Relaxed structures from a DFT study of Mn substituting for Ni at the coincidence interface of Si-terminated NiSi2(111) with Ti-terminated TiN(111)

They can include metastable forms and reference structures, such as a clean host or a free molecule. Learned potentials proposed many of the starting structures, and made any amorphous part.

A periodic cell (MnN36Ni34Si70Ti48, net moment 0.3 μB), relaxed in r2SCAN with the first 45 atoms held:
189
Lattice="9.52 3.2978 0 -7.616 6.5957 0 0 0 25.4853" pbc="T T T"
N 3.16 1.16 19.832
N 0.298 1.735 19.925
N 5.089 3.35 19.925
N -3.524 4.99 19.925
N -2.553 2.259 19.969
N 7.909 2.808 19.999
N 2.236 3.923 19.963
N -0.642 4.45 19.999
N -6.387 5.575 19.963
N 4.115 6.116 19.999
N 1.256 6.656 20.042
N -1.602 7.174 19.963
Ti 4.713 1.685 20.968
Ti 1.928 2.243 20.968
Ti -4.779 6.147 20.968
Ti -0.06 0.109 21.111
Ti 3.859 4.474 21.111
Ti -1.936 5.493 21.111
Ti -0.968 2.774 21.222
Ti -3.791 3.374 21.222
Ti 6.621 3.927 21.222
Ti 0.981 4.978 21.207
Ti 2.846 7.258 21.207
Ti -0.061 7.733 21.207
Si 1.123 2.339 23.24
Si 5.199 2.334 23.24
Si -4.46 5.403 23.24
Si 2.999 5.609 23.225
Si -0.523 5.67 23.225
Si 1.291 8.69 23.225
Si -2.553 2.259 23.274
Ni 3.16 1.16 23.7
Ni -0.689 1.115 23.899
Ni -2.493 4.446 23.899
Ni 5.044 4.515 23.899
Ni 1.221 4.475 24.158
Ni 3.162 7.718 24.158
Ni -0.617 7.777 24.158
Si -0.659 3.339 24.746
Si 3.171 3.349 24.654
Si 6.956 3.378 24.746
Si -6.358 6.672 24.654
Si -2.567 6.651 24.654
Si 5.086 6.657 24.746
Si 1.256 6.656 24.872
Si 3.159 1.16 0.653
Si -0.653 1.153 0.759
Si -2.544 4.458 0.758
Si 5.059 4.465 0.758
Si 1.252 4.465 0.909
Si -0.642 7.755 0.909
Si 3.155 7.751 0.909
Ni -0.675 3.332 1.605
Ni 3.192 3.335 1.553
Ni 6.958 3.394 1.606
Ni -2.589 6.64 1.553
Ni 5.099 6.647 1.605
Ni -6.356 6.697 1.553
Ni 1.256 6.657 1.715
Si 5.069 2.243 2.356
Si -2.552 2.259 2.429
Si 1.268 2.272 2.356
Si -0.672 5.545 2.374
Si 3.183 5.541 2.374
Si -4.473 5.561 2.355
Si 1.259 8.882 2.375
Si -0.658 3.345 3.941
Si 3.183 3.346 3.902
Si 6.961 3.373 3.942
Si -2.574 6.642 3.903
Si -6.362 6.682 3.903
Si 5.08 6.654 3.941
Si 1.256 6.656 3.994
Ni 5.077 2.232 4.684
Ni 1.272 2.284 4.684
Ni -0.664 5.547 4.701
Ni 3.176 5.548 4.701
Ni -4.486 5.559 4.684
Ni 1.255 8.873 4.702
Ni -2.553 2.26 4.781
Si -0.613 1.166 5.492
Si 3.159 1.159 5.497
Si 5.051 4.425 5.492
Si -2.574 4.486 5.492
Si 1.26 4.468 5.498
Si -0.641 7.747 5.498
Si 3.149 7.754 5.499
Si 5.049 2.228 7.046
Si 1.288 2.264 7.046
Si -4.477 5.584 7.046
Si -2.554 2.259 7.093
Si -0.646 5.577 7.059
Si 3.14 5.55 7.06
Si 1.27 8.843 7.061
Ni -0.594 1.14 7.791
Ni 3.158 1.16 7.794
Ni 5.016 4.42 7.79
Ni -2.562 4.517 7.79
Ni 1.264 4.474 7.81
Ni -0.641 7.74 7.811
Ni 3.141 7.756 7.811
Si -0.645 3.366 8.505
Si 6.969 3.352 8.504
Si 5.057 6.658 8.504
Si 1.255 6.657 8.73
Si 3.111 3.278 8.759
Si -6.269 6.657 8.759
Si -2.601 6.737 8.759
Si -0.596 1.116 10.112
Si 4.996 4.433 10.111
Si -2.544 4.527 10.111
Si 1.251 4.489 10.193
Si -0.622 7.743 10.193
Si 3.134 7.738 10.193
Ni -0.725 3.347 10.728
Ni 6.991 3.431 10.727
Ni 5.113 6.598 10.726
Ni 3.09 3.389 11.142
Ni -6.356 6.585 11.143
Ni -2.496 6.699 11.141
Mn 1.256 6.657 11.104
Si -2.554 2.261 11.652
Si 0.941 2.28 11.677
Si 5.235 2.521 11.677
Si -4.323 5.277 11.675
Si -0.613 5.479 11.674
Si 3.214 5.633 11.675
Si 1.163 8.864 11.675
Si 3.159 1.16 11.79
Ti -0.933 2.856 13.7
Ti -3.882 3.365 13.698
Ti 6.671 3.855 13.699
Ti 0.97 5.043 13.71
Ti 2.793 7.217 13.713
Ti 0 7.708 13.712
Ti 0.014 0.089 13.818
Ti 3.802 4.42 13.819
Ti -1.956 5.567 13.818
Ti 4.726 1.665 13.893
Ti 1.939 2.266 13.893
Ti -4.805 6.147 13.892
N -1.284 1.181 14.895
N -2.256 3.897 14.895
N 5.399 4.996 14.896
N 2.536 5.572 14.946
N -0.325 6.088 14.946
N 1.553 8.308 14.946
N 1.553 0.636 15.027
N 6.356 2.244 14.95
N 3.508 2.812 15.027
N 0.622 3.387 14.951
N -5.118 4.445 14.95
N -3.201 6.627 15.026
Ti -2.553 2.26 16.127
Ti 3.159 1.16 16.222
Ti 0.28 1.722 16.185
Ti 7.912 2.811 16.16
Ti 5.085 3.372 16.185
Ti 2.207 3.926 16.196
Ti -0.648 4.451 16.16
Ti -3.504 4.981 16.184
Ti -6.377 5.549 16.196
Ti 4.116 6.111 16.161
Ti 1.255 6.656 16.182
Ti -1.586 7.197 16.195
N 1.874 2.278 17.45
N -0.04 0.057 17.453
N 4.77 1.714 17.45
N -0.98 2.812 17.453
N -3.819 3.346 17.453
N 6.659 3.918 17.453
N 3.804 4.481 17.453
N 0.939 5.018 17.459
N -1.903 5.537 17.453
N -4.782 6.083 17.45
N 2.832 7.202 17.459
N -0.006 7.749 17.459
Ti 1.554 0.606 18.686
Ti -1.286 1.158 18.738
Ti 6.364 2.259 18.733
Ti 3.482 2.827 18.686
Ti 0.605 3.385 18.732
Ti -2.232 3.905 18.738
Ti -5.107 4.43 18.733
Ti 5.38 5.012 18.738
Ti -3.174 6.642 18.686
Ti 2.521 5.567 18.765
Ti -0.321 6.106 18.765
Ti 1.566 8.296 18.765

A periodic cell (MnN36Ni34Si70Ti48, net moment 0.9 μB), relaxed in r2SCAN with the first 45 atoms held:
189
Lattice="9.52 3.2978 0 -7.616 6.5957 0 0 0 25.4853" pbc="T T T"
N 3.16 1.16 19.832
N 0.298 1.735 19.925
N 5.089 3.35 19.925
N -3.524 4.99 19.925
N -2.553 2.259 19.969
N 7.909 2.808 19.999
N 2.236 3.923 19.963
N -0.642 4.45 19.999
N -6.387 5.575 19.963
N 4.115 6.116 19.999
N 1.256 6.656 20.042
N -1.602 7.174 19.963
Ti 4.713 1.685 20.968
Ti 1.928 2.243 20.968
Ti -4.779 6.147 20.968
Ti -0.06 0.109 21.111
Ti 3.859 4.474 21.111
Ti -1.936 5.493 21.111
Ti -0.968 2.774 21.222
Ti -3.791 3.374 21.222
Ti 6.621 3.927 21.222
Ti 0.981 4.978 21.207
Ti 2.846 7.258 21.207
Ti -0.061 7.733 21.207
Si 1.123 2.339 23.24
Si 5.199 2.334 23.24
Si -4.46 5.403 23.24
Si 2.999 5.609 23.225
Si -0.523 5.67 23.225
Si 1.291 8.69 23.225
Si -2.553 2.259 23.274
Ni 3.16 1.16 23.7
Ni -0.689 1.115 23.899
Ni -2.493 4.446 23.899
Ni 5.044 4.515 23.899
Ni 1.221 4.475 24.158
Ni 3.162 7.718 24.158
Ni -0.617 7.777 24.158
Si -0.659 3.339 24.746
Si 3.171 3.349 24.654
Si 6.956 3.378 24.746
Si -6.358 6.672 24.654
Si -2.567 6.651 24.654
Si 5.086 6.657 24.746
Si 1.256 6.656 24.872
Si 3.167 1.168 0.654
Si -0.645 1.161 0.759
Si -2.537 4.464 0.759
Si 5.068 4.472 0.76
Si 1.264 4.474 0.91
Si -0.634 7.762 0.91
Si 3.164 7.763 0.909
Ni -0.663 3.342 1.603
Ni 3.204 3.343 1.56
Ni 6.97 3.402 1.605
Ni -2.583 6.646 1.557
Ni -6.347 6.71 1.56
Ni 5.107 6.656 1.605
Ni 1.268 6.669 1.71
Si 5.083 2.25 2.359
Si -2.539 2.27 2.423
Si 1.28 2.286 2.365
Si -4.466 5.57 2.363
Si -0.659 5.557 2.369
Si 3.192 5.553 2.377
Si 1.272 8.892 2.379
Si -0.637 3.366 3.938
Si 3.207 3.362 3.909
Si 6.987 3.39 3.941
Si -6.342 6.707 3.912
Si -2.56 6.655 3.905
Si 5.097 6.67 3.941
Si 1.279 6.679 3.988
Ni 5.109 2.243 4.689
Ni 1.293 2.316 4.702
Ni -4.475 5.571 4.699
Ni -0.64 5.572 4.688
Ni 3.192 5.568 4.704
Ni 1.282 8.894 4.709
Ni -2.528 2.28 4.773
Si -0.59 1.189 5.499
Si 3.182 1.18 5.495
Si 5.076 4.443 5.476
Si -2.549 4.508 5.478
Si 1.277 4.499 5.512
Si -0.608 7.765 5.509
Si 3.166 7.771 5.524
Si 5.092 2.249 7.047
Si -0.625 5.603 7.038
Si -2.52 2.289 7.081
Si 1.313 2.296 7.067
Si -4.466 5.615 7.066
Si 3.176 5.575 7.055
Si 1.312 8.889 7.069
Ni -0.566 1.175 7.802
Ni 3.19 1.194 7.781
Ni 5.053 4.445 7.766
Ni 1.286 4.523 7.841
Ni -2.527 4.553 7.767
Ni -0.591 7.76 7.837
Ni 3.163 7.779 7.862
Si -0.628 3.386 8.504
Si 7.002 3.393 8.501
Si 5.11 6.684 8.485
Si 3.152 3.307 8.741
Si 1.296 6.694 8.722
Si -6.219 6.712 8.841
Si -2.584 6.769 8.753
Si -0.56 1.131 10.146
Si 5.038 4.456 10.076
Si -2.531 4.573 10.083
Si 1.264 4.495 10.19
Si -0.593 7.771 10.194
Si 3.201 7.801 10.24
Ni -0.721 3.407 10.727
Ni 7 3.424 10.725
Ni 5.17 6.611 10.7
Ni 3.096 3.471 11.111
Ni 1.3 6.662 11.103
Ni -2.422 6.758 11.14
Mn -6.315 6.593 11.317
Si 3.209 1.211 11.738
Si -2.518 2.257 11.651
Si 0.955 2.338 11.656
Si 5.206 2.613 11.705
Si -4.254 5.299 11.677
Si -0.604 5.504 11.677
Si 3.328 5.677 11.687
Si 1.161 8.905 11.675
Ti -0.939 2.853 13.713
Ti 6.668 3.857 13.704
Ti 0.967 5.028 13.721
Ti 5.634 6.658 13.683
Ti 2.783 7.231 13.715
Ti -0.015 7.702 13.716
Ti 0.004 0.08 13.817
Ti 3.788 4.418 13.823
Ti -1.954 5.571 13.812
Ti 4.733 1.657 13.892
Ti 1.927 2.234 13.865
Ti -4.807 6.149 13.886
N -1.291 1.186 14.905
N -2.259 3.896 14.89
N -5.123 4.447 14.938
N 5.39 4.994 14.893
N 2.53 5.57 14.947
N 1.544 0.621 15.027
N 6.355 2.242 14.95
N 3.501 2.801 15.014
N 0.625 3.379 14.952
N -0.325 6.082 14.954
N -3.2 6.622 15.025
N 1.546 8.307 14.953
Ti -2.56 2.259 16.128
Ti 3.157 1.16 16.217
Ti 0.278 1.72 16.185
Ti 7.908 2.811 16.162
Ti 5.081 3.368 16.184
Ti 2.205 3.921 16.189
Ti -0.652 4.448 16.162
Ti -3.507 4.978 16.18
Ti -6.377 5.543 16.197
Ti 4.11 6.109 16.156
Ti 1.254 6.65 16.183
Ti -1.589 7.198 16.195
N 4.769 1.712 17.449
N 1.872 2.275 17.448
N 3.8 4.479 17.45
N -4.783 6.082 17.449
N -0.041 0.055 17.454
N -0.983 2.811 17.453
N -3.823 3.345 17.451
N 6.656 3.917 17.453
N 0.938 5.014 17.46
N -1.905 5.535 17.451
N 2.83 7.201 17.46
N -0.007 7.747 17.461
Ti 1.554 0.605 18.686
Ti -1.288 1.158 18.738
Ti 6.362 2.259 18.733
Ti 3.481 2.825 18.684
Ti 0.605 3.384 18.732
Ti -2.234 3.904 18.739
Ti -5.107 4.43 18.732
Ti 5.379 5.011 18.737
Ti -3.175 6.641 18.685
Ti 2.52 5.566 18.764
Ti -0.321 6.105 18.764
Ti 1.565 8.296 18.765

A periodic cell (MnN36Ni34Si70Ti48, net moment 0.5 μB), relaxed in r2SCAN with the first 45 atoms held:
189
Lattice="9.52 3.2978 0 -7.616 6.5957 0 0 0 25.4853" pbc="T T T"
N 3.16 1.16 19.832
N 0.298 1.735 19.925
N 5.089 3.35 19.925
N -3.524 4.99 19.925
N -2.553 2.259 19.969
N 7.909 2.808 19.999
N 2.236 3.923 19.963
N -0.642 4.45 19.999
N -6.387 5.575 19.963
N 4.115 6.116 19.999
N 1.256 6.656 20.042
N -1.602 7.174 19.963
Ti 4.713 1.685 20.968
Ti 1.928 2.243 20.968
Ti -4.779 6.147 20.968
Ti -0.06 0.109 21.111
Ti 3.859 4.474 21.111
Ti -1.936 5.493 21.111
Ti -0.968 2.774 21.222
Ti -3.791 3.374 21.222
Ti 6.621 3.927 21.222
Ti 0.981 4.978 21.207
Ti 2.846 7.258 21.207
Ti -0.061 7.733 21.207
Si 1.123 2.339 23.24
Si 5.199 2.334 23.24
Si -4.46 5.403 23.24
Si 2.999 5.609 23.225
Si -0.523 5.67 23.225
Si 1.291 8.69 23.225
Si -2.553 2.259 23.274
Ni 3.16 1.16 23.7
Ni -0.689 1.115 23.899
Ni -2.493 4.446 23.899
Ni 5.044 4.515 23.899
Ni 1.221 4.475 24.158
Ni 3.162 7.718 24.158
Ni -0.617 7.777 24.158
Si -0.659 3.339 24.746
Si 3.171 3.349 24.654
Si 6.956 3.378 24.746
Si -6.358 6.672 24.654
Si -2.567 6.651 24.654
Si 5.086 6.657 24.746
Si 1.256 6.656 24.872
Si 3.187 1.149 0.653
Si -0.625 1.142 0.759
Si -2.516 4.448 0.76
Si 5.088 4.454 0.76
Si 1.288 4.45 0.91
Si -0.608 7.739 0.913
Si 3.188 7.738 0.91
Ni -0.64 3.32 1.604
Ni 3.23 3.318 1.562
Ni 6.993 3.378 1.605
Ni -2.557 6.626 1.56
Ni 5.135 6.632 1.607
Ni -6.322 6.684 1.555
Ni 1.3 6.639 1.717
Si -2.511 2.24 2.429
Si 5.113 2.225 2.368
Si 1.306 2.257 2.361
Si -4.437 5.544 2.361
Si -0.631 5.531 2.373
Si 3.226 5.522 2.385
Si 1.3 8.865 2.376
Si -0.593 3.322 3.94
Si 3.255 3.311 3.914
Si 7.03 3.344 3.942
Si -2.512 6.614 3.909
Si 5.148 6.622 3.945
Si -6.297 6.658 3.906
Si 1.334 6.627 3.997
Ni 5.161 2.199 4.706
Ni 1.336 2.259 4.694
Ni -4.425 5.524 4.694
Ni -0.59 5.527 4.696
Ni 3.258 5.507 4.717
Ni 1.329 8.845 4.701
Ni -2.479 2.226 4.783
Si -0.543 1.132 5.505
Si 3.238 1.131 5.489
Si 1.334 4.44 5.503
Si 5.144 4.384 5.521
Si -2.496 4.451 5.475
Si -0.552 7.718 5.523
Si 3.217 7.715 5.509
Si -0.553 5.538 7.045
Si -2.444 2.194 7.101
Si 1.387 2.226 7.053
Si 5.181 2.186 7.078
Si -4.384 5.541 7.051
Si 3.272 5.481 7.07
Si 1.362 8.818 7.062
Ni -0.495 1.094 7.808
Ni 1.366 4.436 7.82
Ni 5.162 4.362 7.835
Ni -2.454 4.473 7.762
Ni -4.348 7.719 7.773
Ni 3.23 7.698 7.829
Ni -0.511 7.695 7.851
Si -0.552 3.314 8.492
Si 5.185 6.606 8.485
Si 7.109 3.295 8.692
Si -6.159 6.636 8.735
Si 1.363 6.593 8.701
Si -2.496 6.694 8.741
Si 3.258 3.231 8.757
Si -0.477 1.065 10.133
Si -2.441 4.471 10.071
Si 1.375 4.386 10.163
Si 5.247 4.35 10.17
Si -0.486 7.696 10.229
Si 3.295 7.681 10.164
Ni -0.612 3.327 10.713
Ni 5.221 6.569 10.703
Mn 7.248 3.283 11.05
Ni 3.192 3.351 11.111
Ni -6.153 6.518 11.093
Ni 1.425 6.5 11.071
Ni -2.354 6.63 11.084
Si -2.457 2.236 11.644
Si 1.06 2.224 11.643
Si 1.482 8.678 11.618
Si 5.3 2.465 11.712
Si -4.133 5.242 11.704
Si -0.536 5.408 11.671
Si 3.43 5.573 11.697
Si -4.328 7.719 11.787
Ti -0.018 7.763 13.625
Ti -0.036 0.079 13.748
Ti -0.934 2.86 13.684
Ti -3.882 3.364 13.682
Ti 6.634 3.876 13.709
Ti 2.773 7.227 13.718
Ti 0.953 5.058 13.752
Ti -1.957 5.585 13.8
Ti 4.709 1.677 13.928
Ti 1.931 2.265 13.895
Ti 3.785 4.426 13.867
Ti -4.826 6.136 13.878
N -1.307 1.19 14.891
N 0.616 3.39 14.943
N -2.257 3.906 14.881
N -5.131 4.444 14.94
N 5.376 5.012 14.919
N -0.333 6.108 14.936
N 1.531 8.32 14.941
N 1.527 0.634 14.994
N 6.345 2.256 14.961
N 3.491 2.809 15.044
N 2.525 5.583 14.963
N -3.217 6.622 15.016
Ti -2.564 2.27 16.126
Ti 3.149 1.16 16.222
Ti 0.27 1.721 16.17
Ti 7.903 2.814 16.154
Ti 5.07 3.377 16.205
Ti 2.193 3.925 16.203
Ti -0.659 4.448 16.16
Ti -3.515 4.986 16.175
Ti -6.385 5.559 16.177
Ti 4.1 6.128 16.171
Ti 1.24 6.662 16.176
Ti -1.591 7.194 16.187
N -0.046 0.06 17.444
N 4.763 1.712 17.45
N 1.864 2.276 17.45
N -0.983 2.815 17.449
N -1.91 5.539 17.448
N -4.791 6.082 17.445
N -3.824 3.35 17.453
N 6.656 3.922 17.454
N 3.794 4.486 17.46
N 0.93 5.025 17.459
N 2.822 7.21 17.459
N -0.013 7.755 17.456
Ti 1.55 0.606 18.682
Ti -1.288 1.161 18.735
Ti 6.361 2.26 18.732
Ti 3.478 2.827 18.689
Ti 0.602 3.386 18.731
Ti -2.234 3.908 18.736
Ti -5.109 4.432 18.732
Ti 5.379 5.014 18.741
Ti -3.178 6.643 18.684
Ti 2.517 5.568 18.766
Ti -0.323 6.109 18.762
Ti 1.564 8.299 18.759

A slab (MnN36Ni34Si70Ti48, net moment 7.3 μB), relaxed in r2SCAN with the first 45 atoms held:
189
Lattice="9.52 3.2978 0 -7.616 6.5957 0 0 0 36.29" pbc="T T F"
N 3.157 1.159 12.534
N 0.295 1.735 12.628
N 5.086 3.35 12.628
N -3.527 4.989 12.628
N -2.555 2.259 12.672
N 7.907 2.807 12.701
N 2.234 3.922 12.666
N -0.645 4.449 12.701
N -6.39 5.574 12.666
N 4.113 6.116 12.701
N 1.253 6.656 12.745
N -1.605 7.173 12.666
Ti 4.711 1.685 13.67
Ti 1.925 2.243 13.67
Ti -4.781 6.147 13.67
Ti -0.062 0.108 13.814
Ti 3.856 4.473 13.814
Ti -1.939 5.492 13.814
Ti -0.971 2.774 13.925
Ti -3.793 3.373 13.925
Ti 6.619 3.927 13.925
Ti 0.979 4.978 13.91
Ti 2.844 7.257 13.91
Ti -0.063 7.733 13.91
Si 1.121 2.339 15.942
Si 5.196 2.333 15.942
Si -4.462 5.402 15.942
Si 2.997 5.608 15.928
Si -0.526 5.669 15.928
Si 1.288 8.69 15.928
Si -2.555 2.259 15.977
Ni 3.157 1.159 16.403
Ni -0.691 1.114 16.601
Ni -2.496 4.445 16.601
Ni 5.042 4.515 16.601
Ni 1.219 4.474 16.86
Ni 3.159 7.717 16.86
Ni -0.619 7.776 16.86
Si -0.662 3.339 17.449
Si 3.169 3.348 17.356
Si 6.954 3.377 17.449
Si -6.36 6.671 17.356
Si -2.569 6.651 17.356
Si 5.083 6.656 17.449
Si 1.253 6.656 17.575
Ti -0.021 0.061 6.503
Ti 4.747 1.712 6.5
Ti 1.883 2.263 6.5
Ti -0.972 2.81 6.503
Ti -3.823 3.357 6.503
Ti 6.648 3.912 6.503
Ti 3.792 4.462 6.503
Ti 0.933 5.01 6.506
Ti -1.918 5.555 6.503
Ti -4.777 6.103 6.5
Ti 2.839 7.205 6.506
Ti -0.015 7.757 6.506
N 1.566 0.61 7.652
N -1.29 1.158 7.663
N 6.33 2.257 7.66
N 3.475 2.813 7.652
N 0.62 3.359 7.66
N -2.235 3.906 7.663
N -5.096 4.459 7.659
N 5.378 5.011 7.663
N 2.523 5.562 7.662
N -0.33 6.104 7.662
N -3.187 6.653 7.652
N 1.566 8.303 7.662
Ti 3.157 1.16 8.859
Ti 0.298 1.713 8.882
Ti -2.555 2.259 8.896
Ti 7.915 2.806 8.893
Ti 5.065 3.359 8.882
Ti 2.208 3.915 8.882
Ti -0.648 4.457 8.893
Ti -3.509 5.003 8.881
Ti -6.371 5.557 8.882
Ti 4.107 6.11 8.893
Ti 1.253 6.656 8.902
Ti -1.599 7.2 8.882
N 4.754 1.711 10.138
N 1.881 2.267 10.137
N -4.78 6.097 10.137
N -0.037 0.053 10.159
N -0.97 2.806 10.169
N -3.822 3.358 10.169
N 6.646 3.91 10.169
N 3.795 4.479 10.159
N 0.943 5.013 10.172
N -1.904 5.543 10.159
N 2.83 7.209 10.172
N -0.015 7.746 10.172
Ti 1.559 0.603 11.381
Ti 6.358 2.259 11.44
Ti 3.474 2.821 11.381
Ti 0.604 3.381 11.44
Ti -5.107 4.433 11.44
Ti -3.178 6.649 11.381
Ti -1.287 1.156 11.452
Ti -2.234 3.908 11.452
Ti 5.375 5.01 11.452
Ti 2.515 5.564 11.475
Ti -0.324 6.109 11.475
Ti 1.567 8.295 11.475
Si 3.158 1.159 18.839
Si -0.653 1.152 18.947
Si -2.546 4.458 18.946
Si 5.058 4.464 18.946
Si 1.25 4.467 19.095
Si 3.152 7.749 19.095
Si -0.641 7.754 19.095
Ni 3.186 3.335 19.734
Ni -2.587 6.642 19.735
Ni -6.357 6.691 19.736
Ni -0.674 3.334 19.789
Ni 6.957 3.39 19.789
Ni 5.094 6.647 19.788
Ni 1.254 6.656 19.908
Si 5.063 2.244 20.538
Si 1.265 2.265 20.537
Si -4.47 5.561 20.538
Si -2.554 2.258 20.599
Si -0.676 5.544 20.561
Si 3.181 5.538 20.56
Si 1.257 8.882 20.561
Si -0.658 3.344 22.12
Si 3.169 3.348 22.082
Si 6.96 3.374 22.121
Si -6.357 6.67 22.083
Si -2.566 6.652 22.083
Si 5.081 6.655 22.12
Si 1.256 6.656 22.187
Ni -2.554 2.259 22.934
Ni 1.261 2.263 22.868
Ni 5.062 2.251 22.868
Ni -0.67 5.547 22.891
Ni 3.178 5.544 22.891
Ni -4.465 5.561 22.868
Ni 1.255 8.877 22.892
Si -0.642 1.169 23.687
Si 3.156 1.16 23.664
Si 5.064 4.444 23.687
Si -2.568 4.462 23.687
Si 1.254 4.454 23.661
Si -0.655 7.756 23.661
Si 3.159 7.758 23.661
Si 1.252 2.251 25.21
Si 5.054 2.263 25.21
Si -4.453 5.56 25.21
Si -0.646 5.56 25.24
Si 3.151 5.56 25.24
Si 1.252 8.848 25.241
Si -2.555 2.259 25.255
Ni -0.646 1.158 26.004
Ni 3.155 1.16 25.983
Ni 1.254 4.441 25.969
Ni -2.558 4.464 26.004
Ni 5.055 4.453 26.004
Ni -0.667 7.762 25.97
Ni 3.169 7.765 25.969
Si -0.646 3.361 26.793
Si 3.148 3.358 26.795
Si 6.96 3.351 26.793
Si -6.362 6.651 26.795
Si -2.555 6.662 26.795
Si 1.251 6.656 26.82
Si 5.053 6.662 26.794
Si -0.658 1.142 28.373
Si 3.157 1.156 28.354
Si -2.539 4.454 28.373
Si 1.259 4.46 28.361
Si 5.053 4.468 28.372
Si -0.65 7.743 28.363
Si 3.148 7.755 28.362
Ni -0.658 3.327 29.066
Ni 3.184 3.334 29.071
Ni 6.943 3.376 29.067
Ni -2.588 6.639 29.072
Ni -6.359 6.687 29.071
Mn 1.252 6.653 29.088
Ni 5.088 6.662 29.067
Si -0.622 5.568 29.712
Si 3.128 5.575 29.712
Si 1.247 8.819 29.712
Si 5.077 2.235 29.766
Si -2.557 2.257 29.773
Si 1.261 2.284 29.765
Si -4.49 5.55 29.766
